Calculated properties

Compound  System  Theory  Remark  Result
Hf at the coincidence interface between Cu(111) and bilayer graphene  1 solute per 0.66 nm², 12:13 surface-cell coincidence, twist 16.1°, graphene strain -1.5% and -1.5%  RPBE+D4  not checked against measurements; an idealized interface, with no sites tried inside the graphene  segregation energy from a substitutional site in bulk Cu (negative if bound) (most stable site) -0.80 eV
F at the Σ11 (332)[1-10] symmetric tilt grain boundary in fcc Cu  substituting for Cu 1.6 Å from the boundary plane, one solute atom per 1.20 nm²  r2SCAN  this method missed its lab check  segregation energy from a substitutional site in bulk Cu (negative if bound) -0.56 eV
Mo segregant at the N-terminated Cu(111)/TiN(111) coincidence interface  solute on an Cu site, 0.3 Å from the interface, 0.66 nm²/solute, 4:3 matched surface cells, rotated 30°, TiN strained by -2.4%/-2.4%  r2SCAN  not checked against measurements; an idealized interface, with no sites tried inside the TiN; the two sides sheared, so it depends on the coverage  segregation energy from a substitutional site in bulk Cu (negative if bound) -1.62 eV
In at the coincidence boundary between Cu (111) and hexagonal wurtzite AlN (000-1) terminated by N  substituting at the most open Cu lattice site, areal density one solute per 0.72 nm², 13:9 cell matching, rotation angle 13.9°, AlN in-plane strains of -2.2% and -2.2%  r2SCAN  not checked against measurements; an idealized interface, with no sites tried inside the AlN; the cell's two interfaces act on each other across the thin layer  segregation energy from a substitutional site in bulk Cu (negative if bound) -1.00 eV